First-principles data

the elementary step Ir(CH₂CHCH₂)* + O* → Ir(CH₂CCH₂)* + OH* on Ir(211) was studied in harmonic transition-state theory on optB88-vdW//rev-vdW-DF2 (remark: the same calculation in rev-vdW-DF2 missed its lab check on barriers), where its log10 k_fwd (s⁻¹ per site, unit coverages) at 200 °C equals -4.6, its log10 k_fwd (s⁻¹ per site, unit coverages) at 300 °C equals -1.6, its log10 k_fwd (s⁻¹ per site, unit coverages) at 400 °C equals 0.6 and its lg(k_rev/s⁻¹) at 300 °C, site-normalised, unit coverages equals -0.4. the reaction Ru(Me-amd)2* → Ru(Me-amd)* + Me-amd* on Ru/Si-terminated CsCl-type RuSi(110) (Me-amd: N,N'-dimethylacetamidinate) was studied in harmonic transition-state theory on RPBE//rev-vdW-DF2 (remark: the barrier may be far too high, as the path may not begin at the reactant's lowest pose), where its base-10 logarithm of the forward reaction rate constant in s⁻¹ at 200 °C equals 7.6, its base-10 logarithm of the forward reaction rate constant in s⁻¹ at 300 °C equals 8.8, its base-10 logarithm of the forward reaction rate constant in s⁻¹ at 400 °C equals 9.6 and its lg(k_rev/s⁻¹) at 300 °C, site-normalised, unit coverages equals 6.3. SiH₃N(CH₃)₂* decomposition to SiH₂N(CH₃)₂* + H* on the Si termination of C49-TiSi₂(021) in the a < c < b cell setting was studied in harmonic transition-state theory on optB88-vdW//rev-vdW-DF2 (remark: the same calculation in rev-vdW-DF2 missed its lab check on barriers; the surface itself rearranges), where its base-10 logarithm of the forward reaction rate constant in s⁻¹ at 200 °C equals 12.7, its base-10 logarithm of the forward reaction rate constant in s⁻¹ at 300 °C equals 12.8, its base-10 logarithm of the forward reaction rate constant in s⁻¹ at 400 °C equals 12.9, its lg(k_rev/s⁻¹) at 300 °C, site-normalised, unit coverages equals 9.9 and its log10 of the reaction probability per gas-surface collision at 300 °C equals 0.0. the SiClF* → SiF* + Cl* step on the Si-terminated PtSi(011) slab (axes b < a < c) was studied in harmonic transition-state theory on r2SCAN+rVV10//rev-vdW-DF2 (remark: the same calculation in rev-vdW-DF2 missed its lab check on barriers), where its base-10 logarithm of the forward reaction rate constant in s⁻¹ at 200 °C equals 7.2, its base-10 logarithm of the forward reaction rate constant in s⁻¹ at 300 °C equals 8.1, its base-10 logarithm of the forward reaction rate constant in s⁻¹ at 400 °C equals 8.8 and its lg(k_rev/s⁻¹) at 300 °C, site-normalised, unit coverages equals 3.9. the reaction HCO* → CH* + O* on Mo(111) was studied in harmonic transition-state theory on RPBE//rev-vdW-DF2, where its base-10 logarithm of the forward reaction rate constant in s⁻¹ at 200 °C equals 6.8, its base-10 logarithm of the forward reaction rate constant in s⁻¹ at 300 °C equals 7.9, its base-10 logarithm of the forward reaction rate constant in s⁻¹ at 400 °C equals 8.7 and its lg(k_rev/s⁻¹) at 300 °C, site-normalised, unit coverages equals -2.5. Within harmonic transition-state theory on RPBE//rev-vdW-DF2, the ring-opening step cyclo[CCHCHCHCH]* -> CHCHCHCHC* on the Ni(111) surface is found to have a base-10 logarithm of the forward reaction rate constant in s⁻¹ at 200 °C of 5.7, a base-10 logarithm of the forward reaction rate constant in s⁻¹ at 300 °C of 6.9, a base-10 logarithm of the forward reaction rate constant in s⁻¹ at 400 °C of 7.8 and a log10 kr (s⁻¹) for the reverse reaction at 300 °C of 5.3. Within harmonic transition-state theory on rev-vdW-DF2, Mo(NH)F₃_ads → MoF₃_ads + NH_ads on Mo₂N(001) (β phase, Mo/N surface termination) (remark: this method missed its lab check on barriers) is found to have a base-10 logarithm of the forward reaction rate constant in s⁻¹ at 200 °C of -4.6, a base-10 logarithm of the forward reaction rate constant in s⁻¹ at 300 °C of -1.5, a base-10 logarithm of the forward reaction rate constant in s⁻¹ at 400 °C of 0.6 and a lg(k_rev/s⁻¹) at 300 °C, site-normalised, unit coverages of 2.9. the reaction AlBrI2* → AlI2* + Br* on Al-terminated Al3Ta(110) was studied in harmonic transition-state theory on rev-vdW-DF2 (remark: this method missed its lab check on barriers), where its base-10 logarithm of the forward reaction rate constant in s⁻¹ at 200 °C equals 8.4, its base-10 logarithm of the forward reaction rate constant in s⁻¹ at 300 °C equals 9.1, its base-10 logarithm of the forward reaction rate constant in s⁻¹ at 400 °C equals 9.6, its lg(k_rev/s⁻¹) at 300 °C, site-normalised, unit coverages equals 11.6 and its log10 of the reaction probability per gas-surface collision at 300 °C equals 0.0.